## amorphous Al<sub>2</sub>O<sub>3</sub> film surface with an areal OH density of 7.2/nm², reaction RuCpEt(CO)2 → Ru(C5H5)Et(CO)* + CO (RuCpEt(CO)2 = dicarbonyl(cyclopentadienyl)(ethyl)ruthenium), 1.11 nm² surface unit cell
r²SCAN+rVV10 results
remark: this method missed its lab check on barriers; one patch of a glass that a learned potential made; the slab has a lower form
energy of the transition state with respect to the separated reactants: 1.22 eV